Simulation summary

compound & space group & system & functional & result \\
\hline
Li3Tl2Br5 & C2/m & +0.5% biaxial strain in the (001) plane & optB88-vdW & calculated direct band gap 3.385 eV \\
ReNCl4 & I4 & - & LDA & atomic volume 20.4 Å^3/atom \\
Mg2Sc2Pt3 & R-3m & - & r²SCAN & atomic volume 18.5 Å^3/atom \\
HfTiB4 & Immm & - & MACE-MPA-0 (machine-learned potential) & Hill shear modulus 237.0 GPa; VRH Young's modulus 538.5 GPa; Poisson's ratio (Voigt–Reuss–Hill average) 0.136; longitudinal wave speed cL in a polycrystal 8.390 km/s; transverse elastic wave velocity in the polycrystal 5.445 km/s; Debye temperature (elastic) 844.5 K \\